We ran vdW-DF2 on adsorption of F2 on Ta-terminated θ-TaN(0001) (bare) (coverage 1.12 per nm², reacted: split into 2 × F (on Ta), 1 F-F bond opened) (remark: the surface is metastable, as it has a lower form) and found that its shortest bond from adsorbate F to surface Ta is 2.24 Å. When the gas-phase reaction Si(CH3)3(NHSi(CH3)3) + Si(OH)(CH3)(OSiH3)2 → Si(CH3)(OSiH3)2(OSi(CH3)3) + Si(CH3)3(NH2) (second reactant: a molecular model of a silanol beside a methyl; surface modeled: a low-k organosilicate) is calculated with PBE0-D3(BJ)//ωB97X-D3(BJ) (remark: not checked against measurements), the activation enthalpy at 298 K (from separated reactants, singlet path) is 54.8 kJ/mol. We ran PBE0-D3(BJ)//ωB97X-D3(BJ) on the electron-impact fragmentation of Os(OH)3 gas into the positive ion Os(OH)2⁺ and the negative ion OH⁻ (remark: not checked against measurements; includes a large, rough spin-orbit shift; a ground state's spin is unsure) and found that its thermochemical threshold energy at 0 K is 10.02 eV. We ran r2SCAN+rVV10 on a ferroelectric o-phase (Pca21) Hf0.5Zr0.5O2 (001) layer between two grounded Mo (110) contacts (8 cation planes thick, ordered alloy, bcc Mo strained to fit the film, abrupt single-domain model, polarization counted from cubic fluorite, with W in place of all the outermost cations and 1 O added for each outermost cation at its top interface, at the bottom electrode) (remark: this method missed its lab check; includes any change in the interface's bonding) and found that its change in the electron barrier on polarization switching (pointing away from the electrode minus toward it) is 0.21 eV, its change in the electron barrier on polarization switching (pointing away from the electrode minus toward it, scaled to a thick film) is 0.23 eV and its effective screening length is 0.019 Å.